amorphous HfO2 surface with an OH density of 6.7 nm⁻², reaction CHO2* + H2O → HCOOH + OH* at a full inhibitor layer of HCOOH (bound by HCOOH + OH* → CHO2* + H2O; 6.7 per nm²), cell footprint 1.19 nm², gas pressure set to 10 Pa
functional: transition-state theory on rev-vdW-DF2//r2SCAN+rVV10
remark: r2SCAN+rVV10 missed its lab check on layers' densities and losses; a higher saddle may lie on the way; an unconfirmed saddle; one patch of a glass that a learned potential made; with estimated vibrations
Arrhenius activation energy of the reaction from the adsorbed state (250 °C): 1.24 eV
log10 of the rate constant of the reaction from the adsorbed state in s⁻¹ (250 °C): 3.4
log10 of the reverse rate constant in s⁻¹ (250 °C): 7.6
log10 of the reaction probability per collision (250 °C): -8.4